monoclinic Bi2O5Pb2 (space group C2/m); HSE06; calculated band gap Eg 2.6 eV
rhombohedral C2CoNaO6 (space group R-3); HSE06; calculated band gap Eg 4.2 eV
Bi6O4S5 (space group I4/mmm); HSE06; calculated band gap Eg 1.3 eV
orthorhombic Cu2Se3Si (space group Imm2); HSE06; calculated band gap Eg 0.5 eV